Calculated properties

r2SCAN run on skutterudite iridium triantimonide finished: √⟨u²⟩ per Cartesian component for Ir at 298 K = 0.058 Å, √⟨u²⟩ per Cartesian component for Sb at 298 K = 0.069 Å